the gas-phase dissociative ionization e⁻ + SbH(iPr)2 → Sb(iPr)2 + H⁺ + 2 e⁻ was studied in CCSD(T)//ωB97X-D3(BJ) (remark: not checked against measurements), where its thermochemical threshold at 0 K equals 16.42 eV.

The reaction O-H* + AlCl3 → O-AlCl2* + HCl (first ligand exchange) on wurtzite ZnO(10-10) with a hydroxylated surface: terminal OH 3.0 nm⁻², bridging OH 3.0 nm⁻², H2O 3.0 nm⁻² (in-plane supercell area 1.34 nm²) was studied in transition-state theory on HSE06-D3(BJ)//r²SCAN+rVV10 (remark: r2SCAN+rVV10 missed its lab check on barriers; other bonds change too; the products lie above the transition state), where its lg(k/s⁻¹), intermediate → TS, at 100 °C equals 3.8, its lg(k/s⁻¹), intermediate → TS, at 200 °C equals 5.8, its lg(k/s⁻¹), intermediate → TS, at 300 °C equals 7.2 and its lg(k/s⁻¹), intermediate → TS, at 400 °C equals 8.2.

Within r²SCAN+rVV10 with PBEsol's Born charges and ε∞, perovskite-phase CaTiO3 with Na occupying 1 of the Ca sites and Nb occupying 1 of the Ti sites in 8 formula units (constant-strain, single-domain values at 0 K for one stress-free quasirandom P1 structure, pseudocubic axes ordered a ≤ b ≤ c) (remark: this method missed its lab check; the perovskite cell's tilts and polarity may come from its cation order; seems to include a switch that may be irreversible; the cell is polar, so this may be a frozen ferroelectric's response; r2SCAN+rVV10 overestimates undoped CaTiO3's permittivity) is found to have an effective dielectric constant along the b axis over a ±1 MV/cm field range of 162, an induced polarization along b at 1 MV/cm (stiffer sense) of 12.15 μC cm⁻² and a stored energy density ∫E dP from 0 to 1 MV/cm along b, on the stiffer side of the P–E curve of 4.79 J/cm³.

Carbon incorporated on the oxygen sublattice complexed with tin incorporated on the hafnium sublattice (C_O–Sn_Hf) in monoclinic HfO2 (#14) (charge +1, spin 1/2, on the O site with 3 Hf at a mean 2.08 Å, about C1 symmetry, nucleus: Sn with 5 O at 2.06 to 2.19 Å and 1 C at 2.14 Å, part of the defect, 2.14 Å from the atom with the most spin) was studied in DFT-HSE06 (remark: this charge is never the stable one), where its site spin magnetisation (Voronoi-cell integration) equals -0.007 electrons, its PAW-sphere s spin population of the atom equals -0.015 electrons, its net p-electron spin within the atom's projector augmented-wave sphere equals -0.005 electrons, its d-orbital spin population in the atom's PAW sphere equals 0.004 electrons and its f-electron spin density integrated over the atomic PAW sphere equals 0.003 electrons.

Within r²SCAN on HSE06 geometries, aluminum incorporated on the silicon sublattice complexed with sulfur incorporated on the oxygen sublattice (Al_Si–S_O) in α-quartz SiO2 (charge 0, spin 1/2, about C1 symmetry, nucleus: S with 1 Si at 2.12 Å and 1 Al at 2.33 Å, part of the defect and with the most spin) is found to have a ³³S nuclear quadrupole coupling constant of -36.2 MHz and a site spin magnetisation (Voronoi-cell integration) of 0.805 electrons.

Within DFT-r2SCAN, an additional iridium atom in the amorphous AlN matrix (in the +2 charge state, mean over the most stable site of each cell) (remark: this method missed its lab check; a learned potential made the glass; charge or spin leaves the guest in some cells) is found to have a dNN of Ir of 2.01 Å.

Within optB88-vdW//rev-vdW-DF2, Si3H8* → SiH3SiH2SiH2* + H* on Co/Si-terminated CoSi(100) with 3.4 preadsorbed CH2CHCH2 per nm² (slab cell with a surface area of 1.17 nm²) (remark: the same calculation in rev-vdW-DF2 missed its lab check on clean surfaces' barriers; the layer rearranges into a higher form than its reference, and a lower one may exist; the clean surface's value is doubtful; the top lies below the separated reactants or products) is found to have a ΔΔE_TS (covered − clean, each vs. gas phase) of 1.53 eV.

Within RPBE//rev-vdW-DF2, the reaction Ru(dmbd)(CO)3(g) + 2 HCHO(g) → Ru(s) + 3 C2H2(g) + 5 CO(g) + 4 H2(g) (dmbd: 2,3-dimethylbutadiene) (remark: this method missed its lab check, putting depositions too far uphill) is found to have a reaction energy (electronic) of 10.27 eV, a reaction free energy at 200 °C with each gas at 1 bar of 2.99 eV, a reaction free energy at 300 °C with each gas at 1 bar of 1.73 eV and a reaction free energy at 400 °C with each gas at 1 bar of 0.46 eV.

a single quintuple layer of GaInS3 in the α-In2Se3 type with S-Ga-S-In-S atomic sheets from the bottom (AbCaB phase, octahedral–octahedral, middle anion central, in-plane lattice held at the polar value, zero at the polar form with the fourfold cation beneath) was studied in DFT-PBEsol (remark: not checked against measurements), where its total energy minus that of the polar structure equals 425.03 meV per 5-atom cell.

Within DFT-PBEsol, the band of the Si-Cl stretch of Cl bonded to Si (one mode per cell) at the reacting site after the step SiHCl3(g) → SiHCl2* + Cl* (at the two atoms of one dimer (bare Si and bare Si)) on otherwise Cl-terminated Si(001)-2×1 (2.4 nm² per periodic cell) (remark: the product may have lower forms) is found to have a wave number (harmonic) of 525 cm-1.

Within HSE06-D3(BJ)//r²SCAN+rVV10, the reaction SiF4(g) → SiF3* + F* (dissociative adsorption; the two halves go to the two atoms of one dimer) at whichever two nearby dimer atoms give the lowest path (bare Ge and bare Ge) on adsorbate-free Ge(001)-(2×1) (in-plane supercell area 2.56 nm²) (remark: not checked against measurements) is found to have a pre-reaction adsorption energy, negative when bound of -0.36 eV and an energy of reaction, from isolated reactants to product of -0.54 eV.

Within DLPNO-CCSD(T)/CBS//B3LYP-D4 plus ωB97M-V/SMD solvation, joint attack of aqueous HF and H3O⁺ on cluster-modeled low-k organosilicate (Si(OSiH3)2(CH3)-OSiH3) with Si-O bond rupture (associative route in 1 M pre-associated etchant with 3 extra explicit solvent waters) (remark: this method missed its lab check) is found to have a G_rel of the reactant complex (RC) at 25 °C, with the infinitely separated reactants set to zero of 34.7 kJ mol⁻¹, a Gibbs activation energy ΔG‡ of TS1 measured from the separate reactants (2 H transfers with formation of the Si-F bond, 25 °C) of 95.8 kJ mol⁻¹, a G(first intermediate, adduct) − G(separated reactants) at 25 °C of 93.1 kJ mol⁻¹, a Gibbs free energy of the second intermediate (adduct) relative to the separated reactants at 25 °C of 62.3 kJ mol⁻¹ and a ΔG(separated reactants → product complex) at 25 °C of 21.6 kJ mol⁻¹.

Within HSE06 ΔSCF on r²SCAN+rVV10 geometries, a surface F atom (bonded to Al; level with the adsorbate-free surface's top heavy atom; one of 3 alike) beside intact adsorbed MeOH on AlN(0001) surface with three F atoms per four surface Al atoms (surface coverage 1.00 nm⁻²) (remark: its lab check passed, but had no case like this; the slab has an unscreened polarization field; the slab's own field lowers the top's lines by roughly 0.55 eV against the substrate's; a bond of the surface opens) is found to have a BE(F 1s) relative to E_vac of the surface prior to adsorption (single-line experimental calibration) of 690.54 eV.

gas-phase ligand exchange between MoF5 and BCl3 to form MoClF4 and BCl2F was studied in transition-state theory with Eckart tunneling on ωB97M-V//ωB97X-D3(BJ) (remark: not checked against measurements; overstated, as the saddle lies below the reactants), where its log10(k∞/k_coll) at 100 °C equals -3.4, its log10(k∞/k_coll) at 200 °C equals -3.9, its log10(k∞/k_coll) at 300 °C equals -4.2 and its log10(k∞/k_coll) at 400 °C equals -4.3.

B on N's site next to O on N's site in h-BN (P63/mmc) (at the measured lattice, charge 0, spin 1/2, about C1 symmetry, nucleus: B with 2 N at 1.44 to 1.46 Å and 1 B at 1.57 Å, 1.57 Å from the atom with the most spin) was studied in DD-PBE0 on HSE06 geometries, where its isotropic ¹¹B hyperfine coupling constant equals -14.9 MHz, its A_dip(¹¹B) (A∥ = A_iso + 2A_dip) equals 4.44 MHz, its CQ(¹¹B) equals 4.50 MHz and its site spin magnetisation (Voronoi-cell integration) equals 0.080 electrons.

Mn substituting for Si at the Σ5 (310)[001] symmetric tilt grain boundary in fluorite NiSi2 (substituting on the most compressed Si site, one solute atom per 0.92 nm²) was studied in DFT-r2SCAN (remark: not checked against measurements), where its solute segregation energy, referenced to a substitutional site in bulk NiSi2 (negative values favour segregation) equals 0.59 eV.

Within TASK, defect complex of an oxygen vacancy and an added hydrogen atom near the a-Al2O3/a-SiO2 heterointerface (depth in a-Al2O3 = 5.2 Å, relative to interface 1) (remark: one site in one model; a metastable level in HSE06; the glass itself may hold the carrier; includes a wider rearrangement of the stack; its depth differs with its charge; the same calculation in HSE06 missed its lab check) is found to have a (+1/0) charge transition level above the a-Al2O3 VBM of 5.77 eV.

Au substituting for Ce in ceria (CeO₂) (Fm3̄m, cubic) was studied in r²SCAN with HSE06 band edges (remark: spin-orbit coupling matters here, and is left out; less sure for a partly filled d or f shell; r2SCAN misplaces the host's 4f levels; a lower state may be missing; the host's gap may be too narrow), where its (-/2-) charge transition level above the VBM equals 2.80 eV, its (-/2-) charge transition level below the CBM equals 0.82 eV, its (2-/3-) charge transition level above the VBM equals 3.07 eV and its (2-/3-) charge transition level below the CBM equals 0.56 eV.

Within DFT-r2SCAN, an O atom (bonded to 4 Zn; 3.64 Å from the defect) at interstitial H (charge +1; as a hydroxyl; nearest metals Zn at 2.3 Å, Zn at 2.5 Å, Zn at 2.5 Å, Zn at 2.6 Å and Zn at 2.7 Å) in amorphous gallium-zinc oxide (1:5 Ga:Zn) (remark: such values missed their lab check; a learned potential made the glass) is found to have a NQCC C_Q for ¹⁷O of -1.54 MHz and a quadrupolar asymmetry parameter ηQ of 0.67.

Within PW6B95-D3(BJ)//ωB97X-D3(BJ), the gas-phase abstraction W(CH3)6 + CH3 → W(CH2)(CH3)5 + CH4 (remark: the same calculation in ωB97M-V missed its lab check on transition metals' reaction enthalpies; a species has a lower, rearranged form) is found to have a ΔH_rxn at 298 K of -38.7 kJ mol⁻¹.

Within HSE06 on r²SCAN geometries, an O atom (bonded to 2 In and 2 Zn; 2.96 Å from the defect) at interstitial H (charge -1; as a hydroxyl; nearest metals Zn at 2.4 Å, Zn at 2.6 Å, In at 2.7 Å, In at 2.8 Å and In at 2.8 Å) in amorphous indium-zinc oxide (2:1 In:Zn) (remark: such values missed their lab check; a learned potential made the glass; it may ionize in a larger cell; metals trap two of the electrons, and in HSE06 such forms are almost never as stable as charge +1; the sign means little, as η is near 1) is found to have a NQCC C_Q for ¹⁷O of -1.98 MHz.

Within PW6B95-D3(BJ)//ωB97X-D3(BJ), Al(N(CH3)2)3 + Cl → Al(CH3NCH2)(N(CH3)2)2 + HCl (gas-phase abstraction) is found to have a ΔH_rxn at 298 K of -57.2 kJ mol⁻¹.

Within DFT-r2SCAN, a Ga atom (bonded to 4 O; 3.33 Å from the defect) at interstitial H (charge -1; as a hydroxyl; nearest metals Ga at 2.5 Å, Zn at 2.5 Å, Ga at 2.5 Å, Ga at 2.7 Å and Ga at 2.8 Å) in amorphous Ga-Zn oxide (Ga:Zn = 2:1) (remark: not checked against measurements; a learned potential made the glass; metals trap two of the electrons; without the cell's charged background, about 0.2 eV higher per unit of positive charge; with the core hole its sign may differ) is found to have an initial-state Ga 1s core-level binding energy shift relative to the Ga average in the defect-free film of -0.09 eV and an initial-state Ga 1s core-level binding energy shift relative to the same atom in the defect-free structure of -0.46 eV.

An O atom (bonded to 2 In and 1 Ga; 1.79 Å from the defect) at interstitial H (charge +1; as a hydroxyl; nearest metals Ga at 2.4 Å, Ga at 2.4 Å, In at 2.8 Å, In at 2.9 Å and Ga at 3.0 Å) in amorphous In-Ga oxide (In:Ga = 1:1) was studied in DFT-r2SCAN (remark: such values missed their lab check; a learned potential made the glass; includes a lasting rearrangement of the glass), where its NQCC C_Q for ¹⁷O equals 4.38 MHz and its quadrupolar asymmetry parameter ηQ equals 0.52.

The band of the Hf-Cl stretch of Cl bonded to Hf (one mode per cell) at the reacting site before the step O-H* + O-HfCl3* → (O)2HfCl2* + HCl (earlier: HfCl4 binds at O-H and loses Cl as HCl) on (-111) facet of monoclinic ZrO2 hydroxylated to 4.5 bridging OH sites per nm² (1.3 nm² per periodic cell) was studied in DFT-PBEsol (remark: such values missed their lab check in r2SCAN+rVV10; less sure, as it couples to atoms that were held), where its wave number (harmonic) equals 336 cm-1.

hydrogen diffusion along the Σ11 (113)[1-10] symmetric tilt grain boundary in face-centered cubic iridium was studied in DFT-r2SCAN (remark: this method missed its lab check), where its E(substitutional H) − E(most stable H state there) equals 0.84 eV and its relative stability of the H interstitial (energy above the lowest-energy H state there) equals 0.00 eV.

Dissolved Zn in RhSi (Pnma) (rich limits set by the pure elements or spontaneous vacancies, ignoring other compounds) was studied in optB86b-vdW on r²SCAN geometries (remark: not checked against measurements), where its equilibrium activation energy for diffusion by the interstitial mechanism, relative to its most stable site (Rh-rich limit) equals 2.98 eV and its equilibrium activation energy for diffusion by the interstitial mechanism, relative to its most stable site (Si-rich limit) equals 2.42 eV.

Silicon incorporated on the arsenic sublattice complexed with tellurium incorporated on the arsenic sublattice (Si_As–Te_As) in zinc-blende GaAs (charge 0, Cs symmetry, local vibrational mode: the 3rd highest of 3, mainly a stretch of Ga-Si) was studied in DFT-r2SCAN, where its isotopic shift Δν in the harmonic approximation (³⁰Si relative to ²⁸Si at the Si atom of the defect) equals -10.1 cm-1.

Within ωB97X-D3(BJ), the gas-phase oxidative addition of PH3 to Ru(CO)4 to form RuH(PH2)(CO)4 is found to have a r_P–H (broken bond, product geometry) of 2.79 Å, a Mayer bond order of the broken P-H bond in the product of 0.02, a d(Ru–P) of the new bond in the product of 2.46 Å, a Ru–P Mayer bond order in the product (new bond) of 0.84, a d(Ru–H) of the new bond in the product of 1.63 Å and a Ru–H Mayer bond order in the product (new bond) of 0.83.

gas-phase ligand exchange between WOCl4 and GeH4 to form WH(O)Cl3 and GeH3Cl was studied in ωB97X-D3(BJ), where its ΔS‡(298 K, 1 bar) relative to separated reactants on the singlet surface equals -141.8 J/(mol K) and its ZPVE term in the enthalpy barrier for the singlet channel with respect to infinitely separated reactants equals 7.1 kJ mol⁻¹.

an isolated Ti adatom on Cu(110) under 1.5% biaxial tensile strain was studied in transition-state theory on r²SCAN+rVV10 (remark: not checked against measurements; the adatom is metastable, as it's lower once it enters or rearranges the surface), where its jump rate per path along the easiest diffusion direction at 25 °C equals 6.4e+08 s⁻¹, its jump rate per path along the easiest diffusion direction at 100 °C equals 3.4e+09 s⁻¹, its jump rate per path along the easiest diffusion direction at 250 °C equals 2.3e+10 s⁻¹ and its jump rate per path along the easiest diffusion direction at 400 °C equals 6.5e+10 s⁻¹.

Within RPBE, an isolated Pt adatom on Al(111) under 1.5% biaxial tensile strain (remark: not checked against measurements; the adatom is metastable, as it's lower once it enters or rearranges the surface) is found to have an Ed (hopping, easiest direction) of 0.086 eV and an E_exch, barrier for swapping with a top-layer atom of 0.212 eV.